r²SCAN predicts that amorphous WN with one added Bi atom (relaxed from the largest voids, mean over sites) (remark: a learned potential made the glass) has a q_Bader(Bi) at the energy minimum of 0.32 e, a Bader volume of Bi at its equilibrium site of 22.9 Å3, a magnetic moment of Bi at its equilibrium site of 0.0 μB and a shortest Bi–X distance (X = any atom), relaxed geometry of 2.71 angstrom.
r²SCAN predicts that Bi on Cu's site at the extrinsic stacking fault on (111) in Cu in Fm-3m has a Bader charge of Bi at the site nearest the fault plane of 0.14 e, a nearest-neighbour distance of Bi at the site closest to the fault plane of 2.643 angstrom, a QTAIM charge of Bi at a site remote from the fault of 0.14 e, a nearest-neighbor distance of Bi far from the fault of 2.644 angstrom and a defect relaxation volume away from the fault, in the bulk-like region of 16.4 Å3.
r²SCAN gives Bi interstitial in carbon-doped oxide (SiCOH) with CH3:Si = 2:3 (charge -1, mean over cells' lowest sites) (remark: the glass is a bond-switching model) a Bi Bader charge of -0.15 e and a net spin magnetization of 0 μB.
r2SCAN+rVV10 gives single Bi adatom on a free-standing pristine 1H-WS2 monolayer (where it lands) a Bi Bader charge of 0.10 e, a μ_Bi (Hirshfeld) of 2.68 μB, a net spin magnetization of 3 μB and a nearest-neighbor Bi–S distance of 3.61 angstrom.